formula  space group  functional  energy of formation [eV per atom]
tetragonal Cs2SnCl2At2  I4/mmm  PET-MAD-S 1.6 (machine-learned potential)  -1.55